MgZnSe2 [P3m1] / PBE / theoretical smallest direct gap: 1.568 eV